Computed values

Task: estimate the DFT-HSE06 result for Pd replacing Al in wurtzite AlN (P6_3mc, no. 186) (remark: less sure for a partly filled d or f shell; a charge may not be stable; the host's gap may be too narrow).
Answer: double donor level (+1/+2) above Ev 0.15 eV and double donor level (+1/+2) below Ec 5.44 eV

Q: What does DFT-HSE06 give for W replacing B in zinc-blende BP (remark: spin-orbit coupling matters here, and is left out; less sure for a partly filled d or f shell)?
A: The donor level (0/+1) above Ev is 0.82 eV, the donor level (0/+1) below Ec is 1.15 eV, the acceptor level (-1/0) above Ev is 1.48 eV and the acceptor level (-1/0) below Ec is 0.48 eV.

Q: What does DD-RSH-CAM give for Er replacing W in 2H-WS2 (remark: the carriers may be the host's own; this method missed its lab check; 4f levels left out)?
A: The double acceptor level (-2/-1) above Ev is 0.97 eV and the double acceptor level (-2/-1) below Ec is 0.65 eV.

Task: estimate the r²SCAN with HSE06 band edges result for a Mo interstitial in zinc-blende AlP (remark: a lower state may be missing; less sure for a partly filled d or f shell; a charge may not be stable; an unsure finite-size correction).
Answer: triple donor level (+2/+3) above Ev 0.07 eV and triple donor level (+2/+3) below Ec 2.21 eV

Q: What does DFT-HSE06 give for H replacing N in Al7BN8 (Cm, no. 8) (an ordered alloy, on the 2a site with 1 B + 3 Al neighbours at a mean 1.83 Å) (remark: a charge may not be stable; the carriers may be the host's own; the host's gap may be too narrow)?
A: The acceptor level (-1/0) above Ev is 4.60 eV, the acceptor level (-1/0) below Ec is 0.46 eV, the double acceptor level (-2/-1) above Ev is 4.79 eV and the double acceptor level (-2/-1) below Ec is 0.26 eV.

Task: estimate the DFT-HSE06 result for B replacing O in polar orthorhombic ZrO2 (on the 4a site with 4 Zr + 3 O neighbours at a mean 2.35 Å) (remark: the host's gap may be too narrow).
Answer: transition level (+1/+3) above Ev 3.95 eV and transition level (+1/+3) below Ec 1.58 eV

Task: estimate the DFT-HSE06 result for substitutional N on the O site in amorphous In-Ga-O (In:Ga = 1:2) (at an O site originally bonded to Ga at 1.81 Å, Ga at 1.86 Å, In at 2.06 Å) (remark: a learned potential made the glass; not checked against measurements, and a related check on crystals missed; one site in one model).
Answer: transition level (-1/+1) above Ev 1.91 eV

Q: What does HISS give for Br replacing O in quartz (SiO2) (P3_221, no. 154) (net spin 0 μB at charge +1 and 1 μB at charge 0) (remark: this method missed its lab check)?
A: The donor level (0/+1) above Ev is 6.27 eV and the donor level (0/+1) below Ec is 2.71 eV.

Q: What does DFT-HSE06 give for an Al interstitial in alpha-Si3N4 (remark: a lower state may be missing; the host's gap may be too narrow; this method missed its lab check)?
A: The triple donor level (+2/+3) above Ev is 1.88 eV and the triple donor level (+2/+3) below Ec is 4.26 eV.

Task: estimate the DFT-r2SCAN result for Sn interstitial in a-Si3N4 (mean over cells' lowest sites) (remark: not checked against measurements; a learned potential made the glass; the guest binds to a flaw of the glass in some cells; charge or spin leaves the guest in some cells; an electronic state is unsure; a charge between them is left out, as it didn't stay on the guest; inside a band).
Answer: transition level (+2/+4) above Ev -0.46 eV

Task: estimate the G0W0@r²SCAN + r²SCAN+rVV10 relaxation energies result for a Ru interstitial in 2H-WSe2 (P6_3/mmc, no. 194) (remark: a lower state may be missing; less sure for a partly filled d or f shell; a charge may not be stable; not converged with the cell's size; not checked against measurements).
Answer: double acceptor level (-2/-1) above Ev 1.32 eV

Task: estimate the DD-PBE0 on r²SCAN geometries result for Sr_i in CDO (SiCOH), CH3/Si = 2/3 (mean over cells' lowest sites) (remark: not checked against measurements; the glass is a bond-switching model).
Answer: transition level (0/+2) above Ev 6.33 eV